Computed values

We ran r2SCAN+rVV10 on a shorted capacitor of wurtzite AlN (0001) between Al(111) electrodes (8 cation planes thick, fcc Al strained to fit the film, abrupt single-domain model, polarized from bottom to top, with one N vacancy in the outermost layer at the top interface, one per 58 Å², neutral cell) (remark: not checked against measurements; an electrode reconstructed) and found that its nearest Al-to-vacancy distance (relaxed) is 1.88 Å.